| Crystal | Case | Theory | Wiberg bond order from Ga to the ligand's ring N | Lowest Wiberg bond order from Ga to water | Highest Wiberg bond order from Ga to water |
|---|---|---|---|---|---|
| [Ga(C₃H₃NS)(H₂O)₅]³⁺ complex in water | octahedral, singlet, ligand bound by 1 ring N; ligand, in any protonation state: thiazole | ωB97M-V/SMD//B3LYP-D4 with no outer waters | 0.47 | 0.39 | 0.40 |